DFT results

Crystal	Space group	Case	Functional	Remark	Result
Na3Er2IrS6 (sodium erbium iridium sulfide)	C2/m	-	r²SCAN	-	ρ_calc 5.31 g/cm^3; decomposition energy ΔEd (compound minus competing phases) 78 meV per atom
ZnTiTeO6	P312	-	r²SCAN	-	formation energy per atom -1.90 eV atom⁻¹
In2HfSe3	C2/m	-	r2SCAN+rVV10	-	volume per atom 26.4 A^3/atom
CsNdTe2	R-3m	-	HSE06	4f levels left out	calculated band-gap energy 1.95 eV
UCo3Be2 intermetallic	P6/mmm	-	r²SCAN	-	formation energy per atom -0.14 eV atom⁻¹
Sm2SnSb (samarium tin antimonide)	R-3m	-	r²SCAN	-	formation energy per atom -1.04 eV atom⁻¹
IrB2H	P2/c	-	r²SCAN	-	volume per atom 10.7 A^3/atom
OsSi23O48	C2/m	-	r2SCAN0	-	formation energy per atom -2.87 eV atom⁻¹
MnGe2O6(100) surface	P4_2/mnm	-	r2SCAN+U	-	surface energy per unit area 1.28 J m⁻²
Cs2FeAlO4	F-43m	-	r2SCAN+U	-	max. atomic moment 3.78 μ_B; saturation magnetization 0.00 T; min(E_non-FM) − EFM -11.4 meV per magnetic atom
AgCdGaTe3 (silver cadmium gallium telluride)	Cm	-	HSE06+D3	-	formation energy per atom -0.34 eV atom⁻¹
HgCd2Se2S	Cmc2_1	-	r2SCAN+rVV10	-	net magnetic moment μ 0.00 μB per atom
Mg3Hf4Co4Cu3Sb7(10-11) surface	R3	NM calculation	r²SCAN	-	surface energy per unit area 1.42 J m⁻²
MgPtO2(OH)2	P63/m	-	HSE06	-	calculated band-gap energy 3.65 eV
SrNiO2	C2/c	-	the study of doping limits (r2SCAN, against HSE06's band edges)	-	p-type Fermi-level pinning energy above the valence-band maximum -0.40 eV; n-type doping limit below the conduction band minimum 1.03 eV
CuCd2InS4 (copper cadmium indium sulfide)	I-42m	neutral Cu vacancy defect	r²SCAN	-	vacancy-induced change in total magnetic moment 0.00 μ_B